Compound	Symmetry	Method	Mean atomic volume [Å³/atom]
Sc2Rh6B	Fm-3m	DFT-PBEsol	13.8